DFT results

According to rev-vdW-DF2, Hf(cyclo[CCHCHCHCH])(CH3)2Cp adsorbed on Hf/N-terminated HfN(100) has a shortest bond from adsorbate Hf to surface N of 2.19 Å, a shortest bond from adsorbate Hf to surface Hf of 3.19 Å, a shortest bond from adsorbate C to surface Hf of 2.35 Å, a longest Hf-C bond length within the adsorbate of 2.59 Å, a Hf-H bond length within the adsorbate of 2.34 Å and a longest C-C bond length within the adsorbate of 1.46 Å.